Computed values

transition state of the gas-phase protolysis Pt(CH2CHCH2)2 + CH3C(O)OH → Pt(CH2CHCH2)(CH3C(O)O) + CH3CHCH2, reaction path with spin multiplicity 1 by ωB97X-D3(BJ) => H-C distance (forming bond) 1.47 Å, H-C Mayer bond order (forming bond) 0.47
Al1 N1, (Ga$_{Al}$ + Vac$_{N}$) complex, charge +3, atom: Al with 4 N at 1.83 to 2.20 Å and 3 Al at 2.64 Å, 2.6 Å from the defect by PBEsol ΔSCF on r2SCAN geometries (remark: such values missed their lab check, which had only other elements) => core-level Al 2p binding-energy shift (relative to the perfect crystal) 1.67 eV
an O vacancy with added F near the interface of orthorhombic Hf0.5Zr0.5O2(100) on amorphous SiO2, 1.9 Å into the amorphous SiO2 from interface 1 by HSE06 (remark: one site in one model; shallow levels aren't counted) => stable charge with the Fermi level at the VBM of orthorhombic Hf0.5Zr0.5O2 1 e, stable charge with the Fermi level at the CBM of orthorhombic Hf0.5Zr0.5O2 -1 e
reaction Ru(dmpd)* → Ru* + dmpd* on Ru(10-15) precovered with 13.3 O per nm², 1.35 nm² cell, dmpd: 2,4-dimethylpentadienyl by r2SCAN+rVV10//rev-vdW-DF2 (remark: this method puts whole depositions too far uphill; the layer rearranges into a higher form than its reference, and a lower one may exist; the search may have missed a lower arrangement of the layer) => reaction energy (each species adsorbed separately) 0.97 eV
an O vacancy with added NH near the interface of amorphous HfO2 on monolayer WS2, 1.1 Å into the amorphous HfO2 from interface 1 by HSE06+D3(BJ) (remark: one site in one model; a metastable level; the passivant doesn't stay bonded at the defect; this method missed its lab check) => transition level above valence band of monolayer WS2 (+2/+1) 1.41 eV
one adsorbed tungsten atom at a step with a triangular microfacet (B type) on the (111) surface of iridium by r2SCAN+rVV10 (remark: this method missed its lab check on barriers; the search for paths was incomplete; the adatom is metastable, as it's lower once it enters or rearranges the surface; a saddle lies slightly off the traced path) => hopping barrier on the upper terrace 0.664 eV, barrier for descending the step by a hop, from its upper edge 0.537 eV, Ehrlich-Schwoebel barrier by a hop (descent saddle less terrace saddle) 0.243 eV, barrier for descending the step by exchange, from its upper edge 0.371 eV, Ehrlich-Schwoebel barrier by exchange (descent saddle less terrace saddle) 0.077 eV
cubic Y$_{2}$O$_{3}$, (Zr$_{Y}$ + O$_{i}$) complex, charge 0, spin 1/2, on the Y site with 6 O at a mean 2.28 Å, about C1 symmetry, nucleus: O with 4 Y at 2.23 to 2.32 Å, 2.82 Å from the atom with the most spin by DD-PBE0 on HSE06 geometries (remark: this charge is never the stable one) => isotropic ¹⁷O hyperfine coupling a -5.51 MHz, axial ¹⁷O hyperfine coupling b (A∥ = a + 2b) -4.48 MHz, quadrupole coupling eQVzz/h of ¹⁷O -0.74 MHz, net spin on the atom (in its Voronoi cell) 0.024 electrons
o-HfO$_{2}$ in Pca2$_{1}$, C$_{O}$, O site surrounded by 4 Hf atoms averaging 2.18 Å away, m$_{tot}$(q = +2) = 0 μB, m$_{tot}$(q = +1) = 1 μB, q = +2 not in its ground-state configuration by r2SCAN + one-dimensional multiphonon theory with HSE06 coupling (remark: other routes probably dominate; depends on where the coupling is taken; such values missed their lab check badly, and real capture can be far faster) => direct multiphonon capture cross-section at 300 K (electron capture at charge +2) 2.2e-20 cm²
In(C$_{2}$HO$_{4}$)(H$_{2}$O)$_{5}$²⁺ (aq), octahedral, singlet, ligand bound by 1 carboxyl O, protonated at carboxyl O; ligand, in any protonation state: oxalate by B3LYP-D4/C-PCM with no outer waters => O-H bond length of the most positive H 0.974 Å, zero-point energy 426.4 kJ/mol, coordination number of In 6
short-circuited Ru(0001)/Pca2_1-ZrO$_{2}$(111)/Ru(0001) heterostructure, 6 cation planes thick, hcp Ru strained to fit the film, abrupt single-domain model, polarization counted from cubic fluorite, with 1/2 O removed for each outermost cation at its top interface, at the bottom electrode by PBEsol with a finer k-mesh on r2SCAN+rVV10 geometries (remark: the same calculation in r2SCAN+rVV10 missed its lab check; includes any change in the interface's bonding) => change in the electron barrier on polarization switching (pointing away from the electrode minus toward it) -0.23 eV
near-interface V_Si under pseudomorphic Ge on the (001) face of Si, 0.7 Å from interface 1 into the Si, bonds to 2 Ge and 2 Si by HISS (remark: one site in one model; a nearby site is lower; a lower state of another sort isn't counted; the same calculation in HSE06 missed its lab check) => transition level above valence band of Ge (-1/-2) 0.36 eV
loss of one F atom from adsorbed BHF$_{2}$ to the Rh(100) surface, leaving BHF* and F* by r2SCAN+rVV10//rev-vdW-DF2 (remark: the same calculation in rev-vdW-DF2 missed its lab check; the path may rise further; only an estimate, as no saddle converged; further bonds break past the saddle; the top lies below the separated reactants or products) => activation barrier from the adsorbed reactant -0.02 eV, energy of the transition state relative to the gas-phase reactant -0.16 eV
Ni3Si in Pm-3m, Be migration by the vacancy mechanism, on Ni's site, paired with a vacancy of Ni, rich limits set by the pure elements or spontaneous vacancies, ignoring other compounds by optB86b-vdW on r2SCAN geometries (remark: the same calculation in r2SCAN missed its lab check; an upper bound; diffusion in real samples may be far faster) => activation energy of diffusion with equilibrium vacancies (Ni-rich) 2.48 eV, activation energy of diffusion with equilibrium vacancies (Si-rich) 1.88 eV
W(CO)$_{6}$ on a free-standing WSe$_{2}$ monolayer, adsorbed without dissociation, 0.66/nm² by r2SCAN+rVV10 => deformation energy of the surface 0.00 eV, deformation energy of the adsorbate 0.00 eV, interaction energy of the deformed adsorbate and surface -0.37 eV, nonlocal dispersion term of the adsorption energy -0.33 eV
Al(CH$_{3}$)BrCl* → AlBrCl* + CH$_{3}$* on D0₂₃ ZrAl$_{3}$(110) (Al-terminated) by r2SCAN+rVV10//rev-vdW-DF2 (remark: the same calculation in rev-vdW-DF2 missed its lab check; the top lies below the separated reactants or products) => activation barrier from the adsorbed reactant 0.32 eV, energy of the transition state relative to the gas-phase reactant -1.78 eV
alpha-Al$_{2}$O$_{3}$, (Ca$_{Al}$ + Ge$_{Al}$) complex, charge +2, spin 1, about C1 symmetry, nucleus: Al with 6 O at 1.80 to 2.19 Å, 2.19 Å from the atom with the most spin by HSE06 => quadrupole coupling eQVzz/h of ²⁷Al -6.77 MHz, field-gradient asymmetry η 0.83, net spin on the atom (in its Voronoi cell) -0.006 electrons, net s spin on the atom (in its PAW sphere) -0.003 electrons, net p spin on the atom (in its PAW sphere) -0.004 electrons, net d spin on the atom (in its PAW sphere) -0.001 electrons
Al3 Sc1 in Pm$\bar{3}$m, randomly distributed substitutional Ge on Al sites, Al-site fraction 4%, overall site fraction 2.9/100 by PBEsol => shortest distance from Ge to the nearest Ge 3.06 Å, shortest distance from Ge to the nearest Sc 2.79 Å, shortest distance from Ge to the nearest Al 2.83 Å, shortest distance from Sc to the nearest Sc 3.89 Å, shortest distance from Sc to the nearest Al 2.84 Å, shortest distance from Al to the nearest Al 2.81 Å
Al1 C1 Ti2 in P6$_{3}$/mmc, diffusion of interstitial P by r²SCAN (remark: not checked against measurements) => migration barrier for diffusion within the (001) plane (without zero-point energy) 0.43 eV, migration barrier for diffusion within the (001) plane (with zero-point energy) 0.41 eV
amorphous Ga-Zn oxide (Ga:Zn = 5:1), O atom (bonded to 1 Ga and 3 Zn; 2.92 Å from the defect) at an O vacancy holding one H (charge -1; as H on metal; the missing O was bonded to 2 Ga and 2 Zn; nearest metals Zn at 1.6 Å, Ga at 1.8 Å, Ga at 2.1 Å, Zn at 2.2 Å and Ga at 3.2 Å) by r²SCAN (remark: such values missed their lab check; a learned potential made the glass; metals trap two of the electrons) => quadrupole coupling C_Q of ¹⁷O 4.01 MHz, field-gradient asymmetry η 0.61
the aqueous cleavage of the Si-Si bond of SiF3-SiH2PH2 (a cluster model of phosphorus-doped silicon) by F⁻, 3 further explicit waters, etchant at 1 mol/L, associative path by B3LYP-D4/C-PCM (remark: this method missed its lab check) => Gibbs energy rise at 25 °C (between the two points that set ωB97M-V's barrier) 87.7 kJ/mol
bare WC(0001), ending in W, ordered monolayer of the phosphonic acid C8H19O3P (R-PO(OH)2 → RPO3H* + ½ H2, R = octyl), surface density 4.55 molecules per nm², 1 in each cell by rev-vdW-DF2 => number of gauche bonds in the tails 0 per cell, mean number of bonds to the surface 3 per molecule, mean bond length from the molecule's O to the surface's W 2.25 Å
amorphous In-Ga-O with In:Ga = 1:2, O atom (bonded to 2 In and 2 Ga; 3.14 Å from the defect) at an O vacancy (charge +2; the missing O was bonded to 2 In and 2 Ga; nearest metals Ga at 2.3 Å, In at 2.4 Å, Ga at 2.4 Å, In at 2.4 Å and Ga at 3.3 Å) by HSE06 on r2SCAN geometries (remark: such values missed their lab check; a learned potential made the glass) => quadrupole coupling C_Q of ¹⁷O -2.69 MHz
initially bare MgO(100), then modified (O replaced by 2 F: 8.5 per nm²), recoil ejection of MgF from the surface, kick along the outward normal to the group MgF as a whole with ligands that it shared with its neighbours, which has 3 Mg-F, 1 Mg-O and 1 F-Mg bonds to the surface and whose Mg is outermost, 1.41 nm² cell at 0 K by RPBE on r2SCAN geometries (remark: not checked against measurements) => frozen-atom removal energy (to take neutral MgF far away with every atom frozen) 8.58 eV
a Si vacancy near the interface of nitrided SiO2 on the polar faces of 4H-SiC, 3.2 Å into the 4H-SiC from interface 1, the Si face, (0001), of 4H-SiC against nitrided SiO2, at a site bonded to 4 C by HSE06 (remark: one site in one model; the defect moves or rebonds away from this site; a broken-symmetry spin state; this method missed its lab check; includes rebonding) => mass-weighted displacement ΔQ between the charge states (0/-2) 10.6 amu^½ Å